| compound | case | theory | remark | ¹⁷O quadrupole coupling C_Q (eQV_zz/h) [MHz] |
|---|---|---|---|---|
| a-InGaZnO4 (cooling rate 270 K/ps) | O atom (bonded to 2 Ga and 1 Zn; 3.53 Å from the defect) at an O vacancy (charge 0; the missing O was bonded to 2 In and 2 Zn; nearest metals In at 1.4 Å, Zn at 2.0 Å, Zn at 2.0 Å, Zn at 3.3 Å and Ga at 3.3 Å) | HSE06 on r2SCAN geometries | such values missed their lab check; a learned potential made the glass; the structure isn't a minimum in HSE06; includes a lasting rearrangement of the glass | 5.72 |